DFT results

formula  symmetry  system  functional  remark  result  observed
orthorhombic CuSn4  Ccce  (110) face, 11.4 Å thick layer  AM05  -  DOS within ~0.2 eV of EF 0.460 states/eV per atom  -
B2 iron rhodium  Pm-3m  -  optB88-vdW  -  DOS within ~0.2 eV of EF 1.056 states/eV per atom; mean Fermi speed 2.925 10⁵ m/s; spin polarization around the Fermi energy -81.49 %; maximum local spin moment 3.201 μB  ordered moment = 3.2 μB (CsCl type, for Fe, antiferromagnetic phase, neutron diffraction)
rhombohedral Bi  R-3m  -  PBE+D4  doubtful  DOS within ~0.2 eV of EF 0.064 states/eV per atom  -
AgSe  -  (110) surface slab, ~10 Å thick, outermost Se replaced by Te  r²SCAN+SOC  -  DOS within ~0.2 eV of EF 0.834 states/eV per atom  -
3R-tantalum disulfide  -  -  WC  -  DOS within ~0.2 eV of EF 0.733 states/eV per atom; mean Fermi speed 2.796 10⁵ m/s  -
orthorhombic ordered W0.5Mo0.5Te2  Pmn2_1  nanosheet, 1-layer-thick film  r²SCAN+D3(BJ)  -  DOS within ~0.2 eV of EF 0.133 states/eV per atom  -
hexagonal tantalum diselenide  P6_3/mmc  nanosheet, 2-layer-thick film  LDA  -  DOS within ~0.2 eV of EF 0.819 states/eV per atom  -
TiNbO4  I-4m2  (100) surface, 5.9 Å film  PBEsol  -  DOS within ~0.2 eV of EF 0.345 states/eV per atom; spin polarization around the Fermi energy 24.28 %; maximum local spin moment 0.390 μB  -
trigonal AgNiSn2  P-3m1  (10-10) face, 3.6 Å thick layer  LDA  doubtful: the k-mesh, or the interpolation on it, may be too coarse  DOS within ~0.2 eV of EF 0.631 states/eV per atom  -
rhombohedral nickel germanide  R-3m  -  PW91  -  DOS within ~0.2 eV of EF 0.655 states/eV per atom; mean Fermi speed 4.375 10⁵ m/s  -
orthorhombic Hf3C2N  Immm  (001) face, 4.8 Å thick layer  PBEsol  -  DOS within ~0.2 eV of EF 0.623 states/eV per atom  -
trigonal HfTa2C3  P-3m1  (10-10) face, 8.3 Å thick layer  PBEsol  -  DOS within ~0.2 eV of EF 0.349 states/eV per atom  -
face-centered cubic palladium  -  (111) face, 9.1 Å thick layer  PW91  -  DOS within ~0.2 eV of EF 2.317 states/eV per atom  -
BaFe2S3  Cmcm  (110) surface, 19.8 Å film  LDA  doubtful  DOS within ~0.2 eV of EF 0.608 states/eV per atom  -
tetragonal LaNiBP  P4/nmm  (100) face, 8.1 Å thick layer  r2SCAN  -  DOS within ~0.2 eV of EF 0.371 states/eV per atom  -
orthorhombic W2Mo  Fmmm  (010) face, 4.5 Å thick layer  PBEsol  -  DOS within ~0.2 eV of EF 1.070 states/eV per atom  -
VNbS4  Cmmm  (010) surface, 8.3 Å film  vdW-DF-cx  -  DOS within ~0.2 eV of EF 0.673 states/eV per atom  -
ScTaC2  R-3m  -  PBE  -  DOS within ~0.2 eV of EF 0.144 states/eV per atom  -
tetragonal Ni2Cu3  I4/mmm  (110) face, 5.3 Å thick layer  r2SCAN  -  DOS within ~0.2 eV of EF 0.814 states/eV per atom; spin polarization around the Fermi energy -61.40 %; maximum local spin moment 0.512 μB  -
cubic Li2AgAl  F-43m  (110) face, 8.8 Å thick layer  PBEsol  -  DOS within ~0.2 eV of EF 0.309 states/eV per atom  -
zirconium monosulfide  -  (110) surface slab, ~8 Å thick, outermost S replaced by O  PBEsol  -  DOS within ~0.2 eV of EF 0.915 states/eV per atom  -
rhombohedral TiCrC2  R-3m  (11-20) face, 4.4 Å thick layer  PBEsol  doubtful  DOS within ~0.2 eV of EF 0.593 states/eV per atom  -
fcc titanium  -  (001) face, 12.3 Å thick layer  PBEsol  -  DOS within ~0.2 eV of EF 2.047 states/eV per atom  -
InPbTe2  P4/mmm  (110) surface, 12.6 Å film  PBE  doubtful  DOS within ~0.2 eV of EF 0.350 states/eV per atom  -